Formula & Space group & Case & Method & Result & observed \\
\hline
orthorhombic SmCoGe & No. 62 & - & r²SCAN & mean atomic volume 19 Å^3/atom & - \\
tetragonal Fe4Pd5(301) slab & No. 139 & - & r²SCAN & surface energy σ 1.6 J m-2 & - \\
orthorhombic cobalt phosphoselenide (CoPSe) & No. 61 & temperature: 600, carriers: holes, doping: 19 & r²SCAN & fraction of hole scattering due to polar phonons in the pure crystal at 600 K 73 %; intrinsic hole–polar-phonon scattering rate at 600 K 26.9 per ps; hole conductivity σp from AMSET (10¹⁹ holes/cm³, 600 K) 65 S/cm; hole deformation potential 1.9 eV; ion-clamped dielectric constant passed to AMSET 18.6 & - \\
tetragonal FeCo5Ga2 & No. 123 & - & r2SCAN+rVV10 & mean atomic volume 11 Å^3/atom & - \\
tetragonal LaAl4 & No. 139 & - & r²SCAN & E_f -0.4 eV atom⁻¹ & LaAl4 (phase not stated): formation enthalpy = -42.2 kcal/mol (298 K) \\
CsIn5S8 & C2/m & - & HSE & HSE06 hole complexity factor 4.0; smallest eigenvalue of the HSE06 hole effective mass tensor 0.82 m_e; HSE06-calculated hole mass mh along the highest-mass direction 2.88 m_e; smallest HSE06-calculated vertical energy distance from the hole band to the next band near the VB edge 0.06 eV; assured HSE06 complexity factor for holes 3.1; assured HSE06 hole DOS effective mass 2.77 m_e & - \\
hexagonal KTbO2 & No. 194 & - & r2SCAN+rVV10 & maximum acousto-optic figure of merit M2 for longitudinal waves 0.94 10⁻¹⁵ s³/kg; maximum Brillouin figure of merit n⁷p²/(ρv) 45.1 10⁻⁹ m² s/kg; mean refractive index change per unit pressure 2.46 10⁻³ per GPa; largest stress-optical coefficient 2.73 per TPa & - \\
Th2Zn2Te & R-3m & - & r2SCAN+rVV10 & modulus of elasticity in shear 49 GPa; Young's modulus 122 GPa & - \\